First-principles data

Formula & Symmetry & System & experiment & Functional & Remark & Depth of the conduction band minimum below the vacuum level in semilocal DFT [eV] & Ionization energy (IE) calculated with a semilocal XC functional [eV] \\
\hline
BeTe & F$\bar{4}$3m & (110)-oriented surface & - & r2SCAN+rVV10 & - & 3.13 & 5.44 \\
MgMo$_3$F$_{20}$ & C2/m & (100)-oriented surface & - & r2SCAN+U+rVV10 & - & 6.49 & 10.52 \\
BiZn7O3F13 & P-1 & (4-10) surface & - & r2SCAN+rVV10 & about 0.6 eV less on a face of like energy & 7.08 & 8.17 \\
CsKLi$_4$Se$_2$S & C2/m & (100)-oriented surface & - & DFT (r2SCAN) & - & -0.65 & 2.25 \\
Cs$_2$RbAl$_2$AsSe$_3$ & P2$_1$2$_1$2$_1$ & (101)-oriented surface & - & r2SCAN+rVV10 & - & 0.81 & 2.92 \\
rock-salt ScN & Fm-3m & (100) surface & - & r2SCAN+rVV10 & - & 3.52 & 3.82 \\
Th$_2$CdZnAs$_2$N$_2$ & Pccm & (121)-oriented surface & - & r2SCAN+rVV10 & - & 3.02 & 4.02 \\
Si9C9F & P3m1 & (0001) surface & - & r2SCAN+rVV10 & from the mean of two unlike faces & 6.15 & 7.38 \\
cubic La$_2$O$_3$ & - & (111)-oriented surface & La2O3 (P-3m1): electron affinity = 1.9 eV & DFT (r2SCAN) & - & 1.36 & 5.26 \\
Ba2SrB3O3N3 & Cc & (010) surface & - & DFT (r2SCAN) & a learned potential puts a cut that couldn't be used 0.10 J/m² lower & -0.96 & 2.26 \\
NaLiCdSnS$_4$ & P2/c & (20$\bar{1}$)-oriented surface & - & r2SCAN+rVV10 & - & 3.88 & 5.55 \\
alpha-BiTaO$_4$ & - & (010)-oriented surface & - & DFT (r2SCAN) & - & 1.66 & 5.26 \\
Hg$_2$InGa$_2$AlS$_8$ & C2/m & (110)-oriented surface & - & r2SCAN+rVV10 & - & 5.03 & 6.38 \\
ZnInAlO$_4$ & Cmcm & (110)-oriented surface & - & DFT (r2SCAN) & - & 4.06 & 6.30 \\
HfTi$_3$O$_8$ & P$\bar{1}$ & (010)-oriented surface & - & r2SCAN+rVV10 & about 0.3 eV less on a face of like energy & 4.80 & 7.63 \\
MgZn$_3$Te$_4$ & I$\bar{4}$2m & (110)-oriented surface & - & r2SCAN+rVV10 & - & 3.57 & 5.58 \\
Ag2MnSiSe4 & Pmn21 & (010) surface & - & r2SCAN+rVV10 & - & 4.09 & 5.50 \\
LaPSe$_4$ & P2$_1$/m & (001)-oriented surface & - & r2SCAN+rVV10 & - & 4.51 & 5.91 \\
RbAt & Pm$\bar{3}$m & (110)-oriented surface & - & r2SCAN+rVV10 & - & 1.98 & 5.07 \\
Cs$_3$Li$_2$GeAsP$_2$ & C222 & (001)-oriented surface & - & r2SCAN+rVV10 & - & 0.59 & 1.40 \\
ordered Rb₀.₅KNa₀.₅Mg₃SnO₆ & Cmcm & (001)-oriented surface & - & r2SCAN+rVV10 & - & -2.84 & 1.28 \\
KNaAl$_2$Te$_2$S$_2$ & C2/c & (001)-oriented surface & - & r2SCAN+rVV10 & - & 2.52 & 5.47 \\
K12SiTe3F10 & R-3m & (10-110) surface & - & DFT (r2SCAN) & about 0.3 eV less on a face of like energy; the crystal distorts in a learned potential & 0.58 & 3.65 \\
Zn$_9$Se$_8$Cl$_2$ & P4$_2$/nmc & (001)-oriented surface & - & r2SCAN+rVV10 & - & 4.56 & 6.60 \\